Simulation summary

Within r2SCAN, RhCuAl2 (space group Fm-3m) is found to have an average surface energy γ_avg of the Wulff particle of 1.50 J/m2, a flatness of the equilibrium crystal shape of 1, an elongation of the Wulff shape of 1, an ECS sphericity of 0.92 and a formation energy ΔE_f for a 5 nm crystallite of -0.514 eV/atom.